First-principles data

DFT-r2SCAN gives LiAcCd2O4 [Cmcm, orthorhombic] an energy offset between the first and second valence bands of 0.09 eV.
r2SCAN+rVV10 predicts that In2Te2S [Imm2, orthorhombic] has an energy offset between the first and second valence bands of 0.00 eV.
r2SCAN+rVV10 gives Ba3ScAs3 [P21/c] an energy offset between the first and second valence bands of 0.00 eV.
r2SCAN+rVV10 predicts that Na3AuTe2 [R-3c] has an energy offset between the first and second valence bands of 0.12 eV.
r2SCAN+rVV10 predicts that C6H12N2O3 [P-1, triclinic] has an energy offset between the first and second valence bands of 0.13 eV.
DFT-r2SCAN gives LiAg3Pt2O6 [C2/m] an energy offset between the first and second valence bands of 0.00 eV.
DFT-r2SCAN predicts that RbTa(PO4)2 [P-3, trigonal] has an energy offset between the first and second valence bands of 0.00 eV.
DFT-r2SCAN predicts that RbLi3S2 [C2/m, monoclinic] has an energy offset between the first and second valence bands of 0.09 eV.